crystal & space group & case & functional & remark & electron effective mass [m_e] \\
\hline
GeN3Cl & P21/m & - & WC & doubtful & 1.43 \\
Cs2PdSe2 & Immm & - & SCAN & - & 1.00 \\
KZnSO$_{4}$F & C2/c, #15 & - & PBEsol+D3 & - & 0.52 \\
ordered Zn$_{0.25}$Cd$_{0.75}$Te & Pmm2, #25 & - & AM05 & - & 0.07 \\
AlNbO$_{4}$ & P2/c, #13 & - & r2SCAN meta-GGA & - & 1.45 \\
Li$_{3}$NbO$_{4}$ & I$\bar{4}$2m, #121 & - & r2SCAN meta-GGA & - & 2.72 \\
ordered GaP$_{0.4}$Sb$_{0.6}$ & I$\bar{4}$m2, #119 & - & TASK & - & 0.09 \\
SnGe$_{4}$S$_{2}$Se$_{3}$ & R3m, #160 & - & DFT-LDA & doubtful: the gap is so narrow that the bands may be inverted & 0.12 \\
HfTi2C3 & P3m1 & - & GLLB-SC & - & 0.55 \\
ZrSeS4 & P2/m & - & HSE06+D3(BJ) & - & 0.22 \\
LiCa$_{2}$BiO & P4/mmm, #123 & - & rMS-RPBEl & - & 0.15 \\
Mg$_{2}$ZrS$_{2}$O$_{2}$ & Cm, #8 & - & r2SCAN+D3(BJ)-ATM & - & 1.52 \\
FrLuSe$_{2}$ & R$\bar{3}$m, #166 & - & DFT (PBEsol) & - & 0.40 \\
RbBaHgSb & F-43m & - & DFT (PBEsol) & - & 0.18 \\
ZnSiO$_{3}$ & Amm2, #38 & - & vdW-DF-cx & - & 0.39 \\
CsPSO$_{2}$ & Immm, #71 & - & r2SCAN meta-GGA & doubtful & 2.36 \\
RbPSe$_{3}$ & Immm, #71 & - & r2SCAN meta-GGA & doubtful & 0.57 \\
NaCa$_{2}$TaO$_{5}$ & Immm, #71 & - & HSE06 hybrid DFT & - & 1.56 \\
ordered Mo$_{0.25}$W$_{0.75}$N$_{2}$ & P$\bar{6}$m2, #187 & - & HSE06 hybrid DFT & - & 0.46 \\
LaPbO$_{2}$Cl & P2$_{1}$/m, #11 & - & r2SCAN+rVV10 & - & 0.56 \\
ZnGa$_{2}$SnN$_{4}$ & I$\bar{4}$2m, #121 & - & DFT-LDA & - & 0.10 \\
MgBeGe$_{2}$P$_{4}$ & I$\bar{4}$, #82 & - & DFT (PBEsol) & doubtful & 0.41 \\
Mg$_{3}$BeSe$_{4}$ & P$\bar{4}$3m, #215 & - & DFT (PBEsol) & - & 0.19 \\
Mg$_{2}$AsPSe$_{6}$ & R3, #146 & - & mBEEF & - & 0.65 \\
MgHgZnTe$_{3}$ & Pmm2, #25 & - & DFT (PBEsol) & - & 0.07 \\
BaLa$_{2}$TiO$_{6}$ & C2/m, #12 & - & DFT (PBEsol) & - & 1.33 \\
NaLaHfO4 & P4/nmm & - & DFT (PBEsol) & - & 1.02 \\
Mg2TeSe & P4/mmm & 1 + 1 superlattice & DFT (PBEsol) & - & 0.24 \\
BaCu$_{2}$SnS$_{3}$Se & P1, #1 & - & DFT (PBEsol) & - & 0.22 \\
Cd$_{3}$MnSe$_{4}$ & R3m, #160 & - & r2SCAN meta-GGA & not the ground state & 0.09 \\
double perovskite Ba$_{2}$MgTeO$_{6}$ & - & - & DFT (PBEsol) & - & 0.34 \\
Y2InAlS6 & R3 & - & TM & - & 0.82 \\